Calculated properties

| formula | functional | remark | n(633 nm) |
|---|---|---|---|
| glassy Sn23.9Ga4.9Al3.2In3.2O64.8 | r2SCAN with HSE06's shift | a learned potential made the glass | 2.027 |